DFT results

GGA-PBE predicts that NaCaCd2 in Fm-3m has a crystallographic density D_x of 4.31 g cm⁻³, an energy above the lowest-energy combination of other phases of 73 meV/atom, a cohesive energy (E_coh) of 1.31 eV atom⁻¹ and a total DOS at the Fermi energy of 0.75 per eV per atom.
HSE06+D3 gives MgSn2P2 in R-3m a crystallographic density D_x of 5.12 g cm⁻³.
r2SCAN meta-GGA predicts that RbCdF3 in R-3 has a crystallographic density D_x of 4.45 g cm⁻³ and a cohesive energy (E_coh) of 3.55 eV atom⁻¹. As measured, RbCdF3 (perovskite (cubic), Pm-3m) has a density of 4.971 g/cm³ (298 K, X-ray).
r²SCAN+rVV10 predicts that Ba4(O2)Br6 in P42/nmc has a crystallographic density D_x of 4.38 g cm⁻³, an energy above the lowest-energy combination of other phases of 98 meV/atom and a cohesive energy (E_coh) of 4.33 eV atom⁻¹.
r2SCAN meta-GGA gives Y2MoO3(SeO3)3 in P-1 a crystallographic density D_x of 4.92 g cm⁻³, an energy above the lowest-energy combination of other phases of -20 meV/atom and a cohesive energy (E_coh) of 5.15 eV atom⁻¹.
r2SCAN meta-GGA gives GeMoO4 in I41/a a crystallographic density D_x of 5.13 g cm⁻³, an energy above the lowest-energy combination of other phases of 296 meV/atom and a cohesive energy (E_coh) of 5.15 eV atom⁻¹.
r2SCAN meta-GGA predicts that CsAlS2 in C2/c has a crystallographic density D_x of 2.96 g cm⁻³.
r²SCAN+rVV10 gives K2TaNbO6 in R3m a crystallographic density D_x of 5.85 g cm⁻³, an energy above the lowest-energy combination of other phases of 3 meV/atom and a cohesive energy (E_coh) of 6.31 eV atom⁻¹.
GGA-PBEsol gives actinium oxychloride (AcOCl) in P4/nmm a crystallographic density D_x of 7.41 g cm⁻³. In the lab, it shows a density of 7.23 g/cm³ (298 K).
r2SCAN meta-GGA predicts that RbNa(IO3)2 in P21/c has a crystallographic density D_x of 4.19 g cm⁻³, an energy above the lowest-energy combination of other phases of 45 meV/atom and a cohesive energy (E_coh) of 3.07 eV atom⁻¹.
r²SCAN+D4 predicts that Zr3Te4 in P-3m1 has a crystallographic density D_x of 6.94 g cm⁻³, an energy above the lowest-energy combination of other phases of 95 meV/atom and a total DOS at the Fermi energy of 0.66 per eV per atom.
r2SCAN meta-GGA gives potassium hexafluorotitanate (K2TiF6) in P-3m1 a crystallographic density D_x of 3.08 g cm⁻³, an energy above the lowest-energy combination of other phases of -58 meV/atom and a cohesive energy (E_coh) of 4.83 eV atom⁻¹. Measurements on K2TiF6 (P-3m1) find a density of 2.992 g/cm³ (293 K).